| compound | case | functional | remark | grafting energy per molecule from the vapour onto the ungrafted surface (favourable when negative) [eV] | energy change per unit area on reaction of the gas with the uncoated surface (negative if energy is released) [eV/nm²] |
|---|---|---|---|---|---|
| bare GaN(10-10) | ordered monolayer of the carboxylic acid C8H8O2 (R-COOH → RCOO* + H*, R = benzyl, H* on a surface anion), 3.04 molecules per nm², 1 per cell | rev-vdW-DF2 | not checked against measurements | -3.85 | -11.7 |